{"compound": "Ba1 Cu1 O2", "space_group": "P3121, #152", "method": "r2SCAN+U", "mean atoms-in-molecules (AIM) charge on Ba [e]": 1.54, "mean atoms-in-molecules (AIM) charge on Cu [e]": 1.03, "mean atoms-in-molecules (AIM) charge on O [e]": -1.29}
{"compound": "Cu2 Si4 Zr3", "space_group": "C2/m, #12", "method": "DFT-r2SCAN", "mean atoms-in-molecules (AIM) charge on Zr [e]": 1.47, "mean atoms-in-molecules (AIM) charge on Cu [e]": -0.60, "mean atoms-in-molecules (AIM) charge on Si [e]": -0.80}
{"compound": "Ge4 Pd3 Si1 Sr2", "space_group": "P-4m2, #115", "method": "DFT-r2SCAN", "Pd–Ge nearest-neighbor distance [Å]": 2.51, "Ge–Si nearest-neighbor distance [Å]": 2.60, "Sr–Ge nearest-neighbor distance [Å]": 3.30}
{"compound": "C3 Sc2 Y2", "space_group": "C2/m, #12", "method": "DFT-r2SCAN", "colour parameter L*": 67, "a*": 0.00, "CIELAB yellow-blue coordinate b*": 2, "colour coordinate C* (CIELAB)": 2}